First-principles data

Task: estimate the PBEsol result for the coincidence interface of Cu(111) with Ti-terminated TiN(111) (matched at 4:3 surface cells, rotated by 30°, TiN strained by -2.4% and -2.4%) (remark: the same calculation in r2SCAN missed its lab check; an idealized interface).
Answer: work of adhesion of the interface 3.87 J m-2

Q: What does ωB97M-V//r2SCAN+rVV10 give for the ligand transfer F* + SnCl4 → Cl* + SnFCl3, which hands Cl to a top Hf atom (originally bonded to 5 F and 1 O) on amorphous HfO2 with 6.7 F per nm² (1.19 nm² cell) (remark: not checked against measurements; one patch of a glass that a learned potential made; the surface is metastable, as it has a lower form)?
A: The ΔE_ads before reaction (negative if bound) is -1.17 eV, the ΔE (separated reactants → separated products) is 0.58 eV, the ΔE_rxn (separated reactants → adsorbed products, before desorption) is -0.65 eV and the energy change on desorption of the gaseous product is 1.23 eV.

Task: estimate the HSE06 result for a hafnium interstitial defect (Hfᵢ) in c-silicon (charge +1, spin 3/2, about Td symmetry, nucleus: Si with 4 Si at 2.35 to 2.36 Å, 6.1 Å from the atom with the most spin, mean of 24 alike).
Answer: net unpaired spin inside the atomic Voronoi polyhedron 0.011 electrons, N_s↑ − N_s↓ in the atom's PAW sphere 0.001 electrons and p-orbital spin population in the atom's PAW sphere 0.002 electrons

Q: What does rev-vdW-DF2 give for surface-bound Si(CH₃)(N(C(CH₃)(NCH₃))(CH₃)) on a (111)-oriented nickel substrate (remark: this method missed its lab check)?
A: The ΔE_form (ref. CH₄(g), NH₃(g), SiH₄(g), H₂(g)) is 2.11 eV.